DFT results

| formula | space group | system | functional | calculated band gap [eV] |
|---|---|---|---|---|
| Pb3ZrTi2O9 | Cmm2 | +4.5% shear strain between [010] and [100] | PBE | 2.24 |